Computed values

Task: estimate the r2SCAN ΔSCF result for a Ga atom (with a share of the trapped electrons; neighbours O at 1.90, 1.91 and 1.91 Å; nearest metal Ga at 2.47 Å; 1.51 Å from the defect) at an O vacancy with one H 2.8 Å away (charge -1; as H on metal; the missing O was bonded to 3 Ga; the metals nearest to the vacant site are Ga at 1.5 Å, Ga at 1.6 Å, Ga at 2.3 Å, Ga at 2.9 Å and Ga at 3.1 Å) in amorphous Ga-Zn oxide (Ga:Zn = 5:1) (remark: not checked against measurements; a learned potential made the glass; metals trap two of the electrons; without the cell's charged background, about 0.2 eV higher per unit of positive charge).
Answer: core-level Ga 2p binding-energy shift (relative to its element's mean in the defect-free film) -0.71 eV

Task: estimate the HSE06 ΔSCF on r2SCAN geometries result for a Ga atom (neighbours O at 1.81, 1.81, 1.84 and 1.87 Å; nearest metal Zn at 2.81 Å) in amorphous Ga-Zn oxide (Ga:Zn = 1:1) (defect-free, quenched sample 8) (remark: not checked against measurements; a learned potential made the glass).
Answer: core-level Ga 2p binding-energy shift (relative to its element's mean in the defect-free film) -0.11 eV

Q: What does PBEsol ΔSCF on HSE06 geometries give for a Ga atom (bonded to 1 F at 1.77 Å and 3 N at 1.93 to 1.96 Å; bonded to the added F; 0.8 Å into the GaN from the interface at the Ga face (0001) of GaN) at an O vacancy with added 2 F (charge 0; 0.9 Å into the amorphous SiO2 from the interface at the Ga face (0001) of GaN) in a stack of SiO₂ on polar-face GaN (remark: atoms' shifts narrowly missed their lab check; one small model of the interface)?
A: The core-level Ga 2p binding-energy shift (relative to the mean line inside the GaN without the defect) is -0.04 eV, the initial-state part of the Ga 2p shift (relative to the mean line inside the GaN without the defect) is -0.45 eV and the final-state (screening) part of the Ga 2p shift (relative to the mean line inside the GaN without the defect) is 0.41 eV.

Q: What does LAK ΔSCF on r2SCAN geometries give for a Ga atom (with a share of the trapped electrons; neighbours O at 1.84, 1.88 and 1.88 Å; nearest metal In at 2.51 Å; 3.6 Å from the defect) at interstitial H (charge -1; as a hydroxyl; nearest metals Zn at 2.3 Å, Zn at 2.4 Å, In at 2.6 Å, Ga at 2.6 Å and Ga at 2.7 Å) in amorphous In-Ga-Zn oxide (In:Ga:Zn = 2:3:1) (remark: not checked against measurements; a learned potential made the glass; metals trap two of the electrons, and in HSE06 such forms are almost never as stable as charge +1; includes a lasting rearrangement of the glass; without the cell's charged background, about 0.2 eV higher per unit of positive charge)?
A: The core-level Ga 2p binding-energy shift (relative to its element's mean in the defect-free film) is -0.81 eV.

Task: estimate the HSE06 ΔSCF on r2SCAN geometries result for a Ti–O defect pair (Ti_{Ga}–Oᵢ) in β-Ga₂O₃ [C2/m] (charge -1, on the Ga site with 6 O at 1.94 to 2.07 Å, atom: Ga with 5 O at 1.89 to 1.93 Å, 1.9 Å from the defect) (remark: such values missed their lab check, which had only other elements).
Answer: core-level Ga 2p binding-energy shift (relative to the same site in the perfect crystal) -0.89 eV and core-level Ga 2p binding-energy shift (relative to the mean over Ga's sites in the perfect crystal) -0.84 eV

Q: What does LAK ΔSCF on r2SCAN geometries give for a Ga atom (neighbours O at 1.84, 2.00, 2.00 and 2.05 Å; H at 1.64 Å; nearest metal In at 3.29 Å; 1.64 Å from the defect) at an O vacancy with one H 3.3 Å away (charge -1; as H on metal; the missing O was bonded to 1 In and 2 Ga; the metals nearest to the vacant site are In at 1.5 Å, Ga at 1.7 Å, Ga at 2.7 Å, Ga at 3.5 Å and In at 3.7 Å) in In-Ga-O in the amorphous phase (In:Ga at. ratio 1:1) (remark: not checked against measurements; a learned potential made the glass; metals trap two of the electrons, and in HSE06 such forms are almost never as stable as charge +1; without the cell's charged background, about 0.2 eV higher per unit of positive charge)?
A: The core-level Ga 2p binding-energy shift (relative to its element's mean in the defect-free film) is 0.14 eV.

Q: What does r2SCAN ΔSCF give for a Ga atom (with a share of the trapped electrons; neighbours O at 1.86, 1.88 and 2.03 Å; nearest metal Ga at 2.72 Å; 1.51 Å from the defect) at an O vacancy (charge 0; the missing O was bonded to 2 Ga and 1 Zn; nearest metals Ga at 1.5 Å, Ga at 1.7 Å, Zn at 2.6 Å, Zn at 3.2 Å and Ga at 3.6 Å) in Ga-Zn-O in the amorphous phase (Ga:Zn at. ratio 2:1) (remark: not checked against measurements; a learned potential made the glass)?
A: The core-level Ga 2p binding-energy shift (relative to its element's mean in the defect-free film) is -0.14 eV.

Q: What does HSE06 ΔSCF on r2SCAN geometries give for a Ga atom (with a share of the trapped electrons; neighbours O at 1.87, 1.89 and 1.91 Å; nearest metal Ga at 2.53 Å; 2.46 Å from the defect) at interstitial H (charge -1; as a hydroxyl; nearest metals Ga at 2.5 Å, Ga at 2.6 Å, In at 2.6 Å, Ga at 2.8 Å and In at 2.8 Å) in amorphous In-Ga oxide (In:Ga = 1:2) (remark: not checked against measurements; a learned potential made the glass; metals trap two of the electrons, and in HSE06 such forms are almost never as stable as charge +1; includes a lasting rearrangement of the glass; without the cell's charged background, about 0.2 eV higher per unit of positive charge)?
A: The core-level Ga 2p binding-energy shift (relative to its element's mean in the defect-free film) is -0.53 eV.

Task: estimate the LAK ΔSCF on r2SCAN geometries result for a Ga atom (with a share of the trapped electrons; neighbours O at 1.84, 1.87 and 1.90 Å; nearest metal Zn at 2.45 Å; 2.87 Å from the defect) at an O vacancy holding one H (charge -1; as H on metal; the missing O was bonded to 2 In and 2 Zn; nearest metals In at 2.2 Å, In at 2.3 Å, Zn at 2.4 Å, Ga at 2.9 Å and Zn at 3.0 Å) in In-Ga-Zn oxide (amorphous, 2:1:3 metal atomic ratio) (remark: not checked against measurements; a learned potential made the glass; it may ionize in a larger cell; metals trap two of the electrons, and in HSE06 such forms are almost never as stable as charge +1; without the cell's charged background, about 0.2 eV higher per unit of positive charge).
Answer: core-level Ga 2p binding-energy shift (relative to its element's mean in the defect-free film) -0.99 eV

Q: What does PBEsol ΔSCF on HSE06 geometries give for a Ga atom (bonded to 3 N at 1.97 to 2.08 Å and 1 Ga at 2.67 Å; 1.8 Å from the defect's centre; 3.5 Å into the GaN from the interface at the Ga face (0001) of GaN) at an N vacancy (charge -1; 4.2 Å into the GaN from the interface at the Ga face (0001) of GaN) in a stack of coherently strained Al₀.₂₅Ga₀.₇₅N on GaN(0001) (remark: atoms' shifts narrowly missed their lab check; one small model of the interface; the alloy is an ordered stand-in)?
A: The core-level Ga 2p binding-energy shift (relative to the mean line inside the GaN without the defect) is -0.77 eV, the initial-state part of the Ga 2p shift (relative to the mean line inside the GaN without the defect) is -0.27 eV and the final-state (screening) part of the Ga 2p shift (relative to the mean line inside the GaN without the defect) is -0.50 eV.

Task: estimate the LAK ΔSCF on r2SCAN geometries result for a Ga atom (neighbours O at 1.78, 1.85 and 1.95 Å; H at 1.53 Å; nearest metal Ga at 3.17 Å; 1.53 Å from the defect) at an O vacancy holding two H (charge 0; as two H on metals; the missing O was bonded to 1 In and 2 Ga; nearest metals Ga at 1.6 Å, Ga at 2.1 Å, In at 2.4 Å, Ga at 3.2 Å and Ga at 3.6 Å) in In-Ga-O in the amorphous phase (In:Ga at. ratio 1:5) (remark: not checked against measurements; a learned potential made the glass).
Answer: core-level Ga 2p binding-energy shift (relative to its element's mean in the defect-free film) -0.85 eV

Q: What does HSE06 ΔSCF on r2SCAN geometries give for a Ga atom (neighbours O at 1.84, 1.84, 1.84 and 1.85 Å; nearest metal Zn at 2.98 Å; 3.2 Å from the defect) at interstitial H (charge +1; as a hydroxyl; nearest metals In at 2.7 Å, In at 2.8 Å, In at 3.0 Å, Ga at 3.2 Å and Ga at 3.3 Å) in InGaZnO₄ (amorphous, low density, 5.53 g/cm³) (remark: not checked against measurements; a learned potential made the glass; includes a lasting rearrangement of the glass; without the cell's charged background, about 0.2 eV higher per unit of positive charge)?
A: The core-level Ga 2p binding-energy shift (relative to its element's mean in the defect-free film) is 0.09 eV.